DFT results

[r²SCAN+D3(BJ)] 1T-TiTe2 (P-3m1): length of lattice vector a = 3.779 angstrom, c = 6.543 angstrom, D_calc = 6.217 g/cc, average nearest-neighbor distance = 2.762 angstrom, mean spacing of neighbouring layers = 6.543 angstrom; vs observed: a = 3.77, c = 6.49 Å (hexagonal), density = 6.26 g/cm³ (CdI2 type, X-ray diffraction)
[r²SCAN+rVV10] ordered MoS0.25Se1.75 (Pm), neutral Mo self-interstitial (Mo_i), 24-atom supercell, referenced to the pure elements (remark: doubtful: it includes the strain energy of another functional's geometry): formation enthalpy = 2.95 eV
[r2SCAN] Ge2Si3 (C2/m), (001) surface, 10.6 Å film, hydrogen-capped: electron affinity (EA) = 3.56 eV
[r2SCAN] AuAg9InSn (P4mm), neutral Au-on-Ag antisite (next to 8 Ag, 2 Au and 2 Sn), 24-atom cell, from the pure elements: formation enthalpy = -0.15 eV